With HISS, we obtain for InLaTe (P4/nmm, no. 129) an electronic DOS in a window of about ±0.2 eV centered on the Fermi energy of 0.676 states/eV per atom.